Calculated properties

Compound & Space group & Method & Result \\
\hline
tetragonal Sr$_4$Al$_6$MoO$_{16}$ & I-4m2, #119 & r2SCAN & electron eff. mass (ab plane) 8.4 m_e; electron effective mass along c 6.5 m_e \\
monoclinic GeSeS & P2$_1$/c, #14 & r2SCAN+rVV10 & conduction-band effective mass along the bc-plane normal 0.42 m_e; m$_e$*[010] 0.90 m_e; electron effective mass along c 0.91 m_e \\